Calculated properties

DFT (r2SCAN) gives a nanosheet of copper aluminum telluride CuAlTe2 an ionization potential (IP) of 4.76 eV.
r2SCAN+rVV10 gives intermetallic Ti6RuCu5 [Cmm2] a N(E) within ~0.4 eV of EF of 0.738 states/eV per atom.
r2SCAN+D3(BJ)-ATM predicts that antimony substituting for tellurium (Sb_Te) (site 2 of 3) in HfZrSeTe3 [Cm] (site fraction 1/18) (remark: doubtful: it includes the strain energy of another functional's geometry) has an energy of substitution of 1.53 eV.
MACE-MPA-0 (machine-learned potential) gives a neutral N vacancy (site 1 of 7) in Ga6AlN7 [Cm] (28-atom cell, from the pure elements) a formation energy of 3.35 eV.
hybrid DFT (HSE06) gives a neutral native magnesium interstitial (Mg_i) in intermetallic KMg4Bi3 [P4/mmm] (32-atom simulation cell, with respect to the elemental phases) (remark: doubtful: it includes the strain energy of another functional's geometry) a formation energy of 1.50 eV.
r2SCAN+SOC gives a neutral C vacancy (next to 1 Hf, 3 Nb and 2 Ta) in HfTa2Nb2C5 [C2/m] (30-atom cell, from the pure elements) (remark: doubtful: it includes the strain energy of another functional's geometry) a formation energy of 0.66 eV.
PET-OMat-S (machine-learned potential) gives the (10-10) surface of calcium magnesium sulfide Ca2MgS3 [P-3m1] (10.1-Å-thick slab) a specific surface energy of 1.01 J m-2.
PET-OMat-S (machine-learned potential) gives the (001) surface of manganese rhodium phosphide MnRhP [Pnma] (10.5-Å-thick slab) a specific surface energy of 1.47 J m-2.
hybrid DFT (HSE06) gives intermetallic Fe5Al [C2/m] a N(E) within ~0.4 eV of EF of 0.322 states/eV per atom, a degree of spin polarisation around EF of -26.30 % and a highest spin moment of any atom of 3.004 μB.
DFT-LDA gives nitrogen substituting for oxygen (N_O) (next to 2 Cu) in yttrium copper oxide YCuO3 [Pbcm] (site fraction 1/24) (remark: doubtful: it includes the strain energy of another functional's geometry) an energy of substitution of 4.02 eV.
DFT (r2SCAN) gives Sn substituting for Al (next to 2 As and 2 P) in Ga4Al2P3As3 [Pm] (1 in 4) a unit-cell parameter a of 6.872 Å, a unit cell dimension b of 3.987 Å, a cell length c of 9.670 Å, an average nearest-neighbor distance at the 4-coordinate dopant site of 2.598 Å and a ΔV_atom/V_atom of 2.530 %.
r2SCAN+D3(BJ) gives the platinum niobium selenide PtNb2Se6 [C2/m] a unit-cell parameter a of 12.55 Å, a unit cell dimension b of 3.384 Å and a cell length c of 10.43 Å.
optB88-vdW gives W6SeS3 [Amm2] (remark: doubtful: it includes the strain energy of another functional's geometry) a mixing enthalpy with respect to I4/mmm W3S2 and I4/mmm W3Se2 of 6.137 meV atom⁻¹.
DFT (PBEsol) gives a neutral niobium monovacancy (V_Nb) in intermetallic TiNbRu2 [P4/mmm] (32-atom simulation cell, with respect to the elemental phases) a formation energy of 1.52 eV.
hybrid DFT (HSE06) predicts that hafnium substituting for zirconium (Hf_Zr) (site 1 of 3) in zirconium niobium carbide Zr6NbC7 [R-3m] (site fraction 1/18) has a N(E) within ~0.4 eV of EF of 0.158 states/eV per atom.
DFT (r2SCAN) gives a neutral magnesium-on-aluminum antisite defect (Mg_Al) in magnesium tantalum aluminum boride Mg2TaAlB8 [P6/mmm] (48-atom simulation cell) an average outward movement of the atoms coordinating the defect site of 0.024 Å and a maximum host-atom displacement of 0.035 Å.
DFT (PBEsol) predicts that Ti2CoCu [Fm-3m] (remark: without LO-TO splitting) has a highest optical phonon frequency at Γ of 264 cm-1.
DFT (PBEsol) predicts that a neutral Cl vacancy (site 2 of 2) in Cs2NiCl5 [I4mm] (32-atom cell, from the pure elements) has a formation energy of 1.00 eV.
DFT (PBEsol) predicts that a neutral gallium monovacancy (V_Ga) in copper gallium bromide CuGaBr4 [I-4] (30-atom simulation cell) has a net μ_spin per cell of 3 μB and a highest spin moment of any atom of 0.284 μB.
hybrid DFT (HSE06) gives the (100) surface of Na4LiI5 [Immm] (8.9 Å film) a mean distance to the closest neighbouring atom of 2.972 Å, a vertical distance between the film's topmost and bottommost nuclei of 7.070 Å and a separation of the closest pair of atoms of 2.708 Å.
HISS gives intermetallic YRhGa [Pnma] a calculated band-gap energy of 0.00 eV.
DFT (r2SCAN) gives intermetallic PdPtCu2 [P4/mmm] (remark: doubtful: the average over energy may be far from the value at the Fermi level itself, and can even change the other way) a N(E) within ~0.4 eV of EF of 1.099 states/eV per atom.
DFT (PBEsol) gives lithium substituting for zinc (Li_Zn) in intermetallic Y2ZnAl [Amm2] (site fraction 1/6) an energy of substitution of 0.97 eV.
DFT-LDA predicts that HfTi2C2N [I4mm] has a N(E) within ~0.2 eV of EF of 0.270 states/eV per atom.